transition-state theory on r2SCAN+rVV10 gives the reaction BuCN → C5H8N* + H* (by C-H scission; BuCN = pentanenitrile) on clean Mo(110) surface (at a gas pressure of 10 Pa, in a 1.12 nm² simulation cell) (remark: this method missed its lab check on sticking probabilities) an Arrhenius activation energy at 250 °C, relative to the adsorbed state of 0.64 eV, a log10 of the prefactor of the reaction from the adsorbed state in s⁻¹ at 250 °C of 12.2, a log10 k_fwd (k_fwd in s⁻¹, adsorbed reactant) at 250 °C of 6.0, a log10 k_r (reverse reaction, k_r in s⁻¹) at 250 °C of 3.9 and a log10 of the reaction probability at 250 °C of 0.0. transition-state theory on optB88-vdW//r2SCAN+rVV10 gives the reaction O-H* + MoF6 → O-MoF5* + HF (with that O pulled off the surface) on amorphous HfO2 with 6.7 OH per nm² (1.19 nm² cell, gas at 10 Pa) (remark: r2SCAN+rVV10 missed its lab check on sticking probabilities; a higher saddle may lie on the way; a lower path may exist; includes a rearrangement of the surface; one patch of a glass that a learned potential made; other bonds change too; with estimated vibrations) an Arrhenius activation energy at 250 °C, relative to the adsorbed state of 0.87 eV and a log10 k_fwd (k_fwd in s⁻¹, adsorbed reactant) at 250 °C of 3.9. transition-state theory on HSE06-D3(BJ)//r2SCAN+rVV10 predicts that the reaction O-H* + Hf(NEtMe)4 → O-Hf(NEtMe)3* + HNEtMe (Hf(NEtMe)4 = tetrakis(ethylmethylamido)hafnium) on native cobalt oxide, modelled as wurtzite CoO(0001) with 5.7 bridging OH/nm² (at a gas pressure of 10 Pa, in a 1.40 nm² simulation cell) (remark: r2SCAN+rVV10 missed its lab check on sticking probabilities; includes a rearrangement of the surface) has an Arrhenius activation energy at 250 °C, relative to the adsorbed state of 0.08 eV and a log10 k_fwd (k_fwd in s⁻¹, adsorbed reactant) at 250 °C of 12.8. transition-state theory on rev-vdW-DF2//r2SCAN+rVV10 gives the reaction AlH3(NMe3) → AlH2(NMe3)* + H* (AlH3(NMe3) = trihydrido(trimethylamine)aluminium) at a full inhibitor layer of aniline (bound by aniline → C6H6N* + ½ H2; 1.9 per nm²), less one molecule per cell, on clean Ru(0001) surface (at a gas pressure of 10 Pa, in a 1.57 nm² simulation cell) (remark: not checked against measurements; with estimated vibrations) an Arrhenius activation energy at 250 °C, relative to the adsorbed state of 0.15 eV, a log10 k_fwd (k_fwd in s⁻¹, adsorbed reactant) at 250 °C of 11.7 and a log10 of the reaction probability at 250 °C of 0.0. transition-state theory on rev-vdW-DF2//r2SCAN+rVV10 gives the reaction O-H* + MoO2Cl2 → O-MoO2Cl* + HCl at a full inhibitor layer of (diethylamino)trimethylsilane (bound by SiMe3(NEt2) + H* → SiC3H9* + C4H11N; 2.7 per nm²), less one molecule per cell, on amorphous Al2O3 with 7.2 OH per nm² (1.11 nm² cell, gas at 10 Pa) (remark: not checked against measurements; one patch of a glass that a learned potential made; the slab has a lower form; with estimated vibrations) an Arrhenius activation energy at 400 °C, relative to the adsorbed state of 1.07 eV, a log10 k_fwd (k_fwd in s⁻¹, adsorbed reactant) at 400 °C of 5.2, a log10 k_r (reverse reaction, k_r in s⁻¹) at 400 °C of 8.5, an Arrhenius desorption energy E_des of the gaseous product, T = 400 °C of 0.33 eV, a 400 °C desorption rate constant of the gaseous product, as log10(k/s⁻¹) of 13.1 and a log10 of the reaction probability at 400 °C of -5.5. transition-state theory on HSE06-D3(BJ)//r2SCAN+rVV10 predicts that the reaction [C6H6N]* + MoCl5 → Cl* + [C6H6N]MoCl4 at a full inhibitor layer of aniline (bound by aniline + OH* → C6H6N* + H2O; 2.7 per nm²) on a-TiO2 with a surface OH coverage of 4.1 per nm² (at a gas pressure of 10 Pa, in a 1.46 nm² simulation cell) (remark: not checked against measurements; from a constrained structure, not a true saddle; its electronic state is in doubt; one patch of a glass that a learned potential made; the products lie above the transition state; with estimated vibrations) has an Arrhenius activation energy at 400 °C, relative to the adsorbed state of 0.21 eV and a log10 k_fwd (k_fwd in s⁻¹, adsorbed reactant) at 400 °C of 11.6. transition-state theory on rev-vdW-DF2//r2SCAN+rVV10 predicts that the reaction HfCl4 → HfCl3* + Cl* at a full inhibitor layer of 3-hexyne (bound by hexyne → C6H9* + ½ H2; 2.8 per nm²), less one molecule per cell, on clean TiN(100) surface (at a gas pressure of 10 Pa, in a 1.78 nm² simulation cell) (remark: not checked against measurements; its electronic state is in doubt; with estimated vibrations) has an Arrhenius activation energy at 250 °C, relative to the adsorbed state of 0.92 eV, a log10 k_fwd (k_fwd in s⁻¹, adsorbed reactant) at 250 °C of 4.2, a log10 k_r (reverse reaction, k_r in s⁻¹) at 250 °C of 11.6 and a log10 of the forward rate per site in s⁻¹ at 250 °C, ignoring the reverse reaction of 3.9. transition-state theory on optB88-vdW//r2SCAN+rVV10 gives the reaction SiH2(NEt2)2 → SiH(NEt2)2* + H* (SiH2(NEt2)2 = bis(diethylamino)silane) at a full inhibitor layer of aniline (bound by aniline → C6H6N* + ½ H2; 2.0 per nm²), less one molecule per cell, on bare W(110) (1.48 nm² cell, gas at 10 Pa) (remark: not checked against measurements; with estimated vibrations) an Arrhenius activation energy at 250 °C, relative to the adsorbed state of 0.18 eV, a log10 k_fwd (k_fwd in s⁻¹, adsorbed reactant) at 250 °C of 11.3, a log10 k_r (reverse reaction, k_r in s⁻¹) at 250 °C of 11.5 and a log10 of the reaction probability at 250 °C of 0.0. transition-state theory on optB88-vdW//r2SCAN+rVV10 predicts that the reaction OH* + BuSH → SBu* + H2O (BuSH = butanethiol) on β-Si3N4(0001) with 6.0 OH and 6.0 NH per nm² (1.50 nm² cell, gas at 10 Pa) (remark: r2SCAN+rVV10 missed its lab check on sticking probabilities; the slab has a lower form) has an Arrhenius activation energy at 250 °C, relative to the adsorbed state of 2.37 eV, a log10 k_fwd (k_fwd in s⁻¹, adsorbed reactant) at 250 °C of -11.7, a log10 k_r (reverse reaction, k_r in s⁻¹) at 250 °C of -2.2 and a log10 of the reaction probability at 250 °C of -22.9. transition-state theory on HSE06-D3(BJ)//r2SCAN+rVV10 predicts that the reaction [C2H3O2]* + Ru(tmm)(CO)3 → [C2H3O2]Ru(tmm)(CO)2* + CO (Ru(tmm)(CO)3 = tricarbonyl(trimethylenemethane)ruthenium) at a full inhibitor layer of acetic acid (bound by AcOH + OH* → C2H3O2* + H2O; 3.4 per nm²) on a-SiO2 with a surface OH coverage of 4.1 per nm² (at a gas pressure of 10 Pa, in a 1.45 nm² simulation cell) (remark: not checked against measurements; an unconfirmed saddle; one patch of a glass that a learned potential made; the slab has a lower form; with estimated vibrations) has an Arrhenius activation energy at 250 °C, relative to the adsorbed state of 1.83 eV, a log10 k_fwd (k_fwd in s⁻¹, adsorbed reactant) at 250 °C of -5.7, a log10 k_r (reverse reaction, k_r in s⁻¹) at 250 °C of 7.4 and a log10 of the reaction probability at 250 °C of -18.1. transition-state theory on r2SCAN+rVV10 predicts that the reaction Hf(NMe2)4 → C8H23HfN4* + H* (by C-H scission; Hf(NMe2)4 = tetrakis(dimethylamido)hafnium) at a full inhibitor layer of iodoethane (bound by EtI → C2H5* + I*; 2.7 per nm²), less one molecule per cell, on clean Cu(111) surface (at a gas pressure of 10 Pa, in a 1.48 nm² simulation cell) (remark: not checked against measurements; an unconfirmed saddle; with estimated vibrations) has an Arrhenius activation energy at 250 °C, relative to the adsorbed state of 0.67 eV, a log10 of the prefactor of the reaction from the adsorbed state in s⁻¹ at 250 °C of 9.9, a log10 k_fwd (k_fwd in s⁻¹, adsorbed reactant) at 250 °C of 3.4, a log10 k_r (reverse reaction, k_r in s⁻¹) at 250 °C of 11.1 and a log10 of the reaction probability at 250 °C of -6.2. transition-state theory on HSE06-D3(BJ)//r2SCAN+rVV10 gives the reaction O-H* + Ru(dmbd)(CO)3 → O-Ru(CO)3(dmbd·H)* (Ru(dmbd)(CO)3 = tricarbonyl(2,3-dimethylbutadiene)ruthenium) on a-Ta2O5 with a surface OH coverage of 4.7 per nm² (at a gas pressure of 10 Pa, in a 1.27 nm² simulation cell) (remark: r2SCAN+rVV10 missed its lab check on sticking probabilities; a lower path may exist; one patch of a glass that a learned potential made; the slab has a lower form) an Arrhenius activation energy at 250 °C, relative to the adsorbed state of 0.84 eV, a log10 k_fwd (k_fwd in s⁻¹, adsorbed reactant) at 250 °C of 3.8, a log10 k_r (reverse reaction, k_r in s⁻¹) at 250 °C of 5.9 and a log10 of the forward rate per site in s⁻¹ at 250 °C, ignoring the reverse reaction of 1.5. transition-state theory on rev-vdW-DF2//r2SCAN+rVV10 gives the reaction Ru(tmm)(CO)3 → Ru(tmm)(CO)2* + CO (Ru(tmm)(CO)3 = tricarbonyl(trimethylenemethane)ruthenium) at a full inhibitor layer of (dimethylamino)trimethylsilane (bound by SiMe3(NMe2) + H* → SiC3H9* + C2H7N; 2.7 per nm²), less one molecule per cell, on OH-terminated a-WO3 (4.1 OH/nm²) as a model for tungsten native oxide (at a gas pressure of 10 Pa, in a 1.46 nm² simulation cell) (remark: not checked against measurements; an unconfirmed saddle; one patch of a glass that a learned potential made; with estimated vibrations) an Arrhenius activation energy at 250 °C, relative to the adsorbed state of 1.71 eV, a log10 k_fwd (k_fwd in s⁻¹, adsorbed reactant) at 250 °C of -2.6, a log10 k_r (reverse reaction, k_r in s⁻¹) at 250 °C of 10.3 and a log10 of the reaction probability at 250 °C of -15.1.